HSE run on MgAgAlSe₃ (Cm), Cm-ordered, unlike-pair fraction 57% finished: energy per atom referenced to the Cm-ordered phase with 71% unlike pairs = 67.36 meV per atom